Calculated properties

Q: What does HSE06 give for AgCl6NaPd (space group P312, No. 149)?
A: The calculated Eg is 1.1 eV.

Q: What does r2SCAN+rVV10 give for AgCl2Li (space group P4/mmm, No. 123)?
A: The density is 3.95 g/cm^3, the energy above the convex hull of competing phases is 44 meV per atom and the cohesive energy of the solid is 3.21 eV per atom.